Calculated properties

| Crystal | Space group | System | Method | Remark | Result |
|---|---|---|---|---|---|
| glassy Ga2O3 | - | Ga atom (bonded to 4 O; 2.39 Å from the defect) at interstitial H (charge +1; as a hydroxyl; nearest metals Ga at 2.4 Å, Ga at 2.5 Å, Ga at 2.5 Å, Ga at 2.6 Å and Ga at 3.0 Å) | LAK on r2SCAN geometries | such values missed their lab check; a learned potential made the glass | quadrupole coupling C_Q of ⁷¹Ga 23.0 MHz |
| monoclinic hafnium(IV) oxide | P21/c, monoclinic | defect pair of hafnium-site titanium and hafnium-site magnesium, total magnetization (μB): 0 for q = 0, 1 for q = -1, metastable minimum for q = 0 | hybrid DFT (HSE06) | may be a broken-symmetry spin state; one charge is never the lowest (negative U) | transition level above valence band (0/-1) 0.57 eV; transition level below conduction band (0/-1) 5.15 eV |
| AlP (F-43m) with a substitutional oxygen concentration of 1.5×10²¹ cm⁻³ (6.25% of the phosphorus sublattice) | - | periodically repeated neutral impurity with 3m point symmetry, at the pure host's r2SCAN lattice constants, SOC not included | DFT (r2SCAN) | not checked against measurements; one dopant per cell can't show mixed charge states | number of free carriers per dopant in the host's bands 0.00 |
| chlorinated rutile TiO2(110), with 2.6 terminal Cl and 2.6 bridging Cl per nm² | - | surface Cl atom (bonded to Cl and Ti; 0.2 Å above the adsorbate-free surface's top heavy atom) beside reacted F2 (split into 2 × F (on Ti)), adsorbate coverage of 0.87 per nm² | r2SCAN on r2SCAN+rVV10 geometries | other products may be lower; less sure, as electrons probably drifted into a level that the hole pulls down | Bader charge of Cl (with the core hole, counting its charge) 0.26 e |
| ordered inverse spinel dizinc stannate | P4122, tetragonal | hydrogen interstitial defect | DD-RSH-CAM | - | distance from the H atom to its nearest neighbour, O (charge +1) 0.97 Å |
| In-Ga-Zn oxide (amorphous, 3:2:1 metal atomic ratio) | - | Ga atom (bonded to 4 O; 2.91 Å from the defect) at an O vacancy holding two H (charge 0; as two H on metals; the missing O was bonded to 2 In and 1 Ga; nearest metals Ga at 2.0 Å, In at 2.0 Å, In at 2.2 Å, Ga at 3.2 Å and Ga at 3.4 Å) | HSE06 on r2SCAN geometries | such values missed their lab check; a learned potential made the glass | quadrupole coupling C_Q of ⁷¹Ga 24.3 MHz |
| HfO2:Be (Pca2₁, 3.12% cation-site substitution, 1.56% of O sites vacant for charge balance) | - | uniform switching through the tetragonal structure, (111) film, ε_biax = -2%, one quasirandom Hf31BeO63 cell | HSE06 on r2SCAN+rVV10 geometries | the tetragonal structure is distorted | theoretical band gap (at the transition state) 6.0 eV |
| ligand-exchange pathway from Ti(CH3)I3 + Al(CH3)3 to Ti(CH3)2I2 + Al(CH3)2I in the gas phase | - | - | ωB97M-V//ωB97X-D3(BJ) | - | Eckart tunneling factor at the highest transition state (100 °C) 1; Eckart tunneling factor at the highest transition state (200 °C) 1; Eckart tunneling factor at the highest transition state (300 °C) 1; Eckart tunneling factor at the highest transition state (400 °C) 1 |